Simulation summary

r2SCAN on HSE06 geometries predicts that Ge on Y's site next to interstitial O in cubic Y2O3 (Ia-3) (charge 0, spin 1/2, on the Y site with 6 O at a mean 2.28 Å, about C1 symmetry) (remark: this charge is never the stable one) has a total germanium spin population of 0.01 electrons, a total oxygen spin population of 1.01 electrons and a total yttrium spin population of -0.03 electrons.
DFT-HSE06 gives the (v_Ge–Hf_Ge) defect complex in hexagonal GeO2 (q = -1, S = 1/2, approximately C1 symmetry) a total germanium spin population of 0.00 electrons, a total hafnium spin population of 0.00 electrons and a total oxygen spin population of 1.00 electrons.
DFT-HSE06 predicts that the (H_i–Sn_Ge) defect complex in diamond-cubic Ge (experimental lattice constants, 0 charge state, S = 1/2, approximate C_3v symmetry) (remark: this charge is never the stable one; sensitive to the k-mesh) has a total germanium spin population of 0.58 electrons, a total hydrogen spin population of 0.15 electrons and a total tin spin population of 0.27 electrons.